CdSnGeO4 in #26 by HSE06 → electron effective mass 0.82 mₑ
LaPdZn2 in #160 by HSE06 → calculated band gap 0.00 eV
ZrPd6Sb in P4/mmm by PBEsol → atomic volume 15.8 Å³/atom
In2AlNSb2 in #156, at a pressure of 4 GPa by HSE12s → D(E) averaged from about 0.2 eV below to about 0.2 eV above EF 0.109 states/eV per atom
ordered Zn0.25Cd0.25Hg0.5Te in #111 by vdW-DF3-opt2 → atomic volume 33.8 Å³/atom
Mg6SO3Se2 in P1 by r2SCAN → total (electronic + ionic) dielectric constant 8.0
FrOsF6 in #166 by PBEsol → ΔHf -2.16 eV/atom
Ca2NiAuN in #123 by r2SCAN → ΔHf -0.77 eV/atom
B3 BeTe by HSE12s → calculated band gap 2.67 eV [measured: band gap 2.8 eV (indirect)]
L12 VRh3, +2.4% [001] uniaxial strain by PBEsol (remark: without LO-TO splitting) → highest-frequency Γ mode without LO–TO splitting 233 cm^-1
LiAlS2O8 in #12 by r2SCAN → atomic volume 10.8 Å³/atom
Ga2AlN3 in #156, +3% [0001] uniaxial strain by vdW-DF3-opt1 → atomic volume 11.4 Å³/atom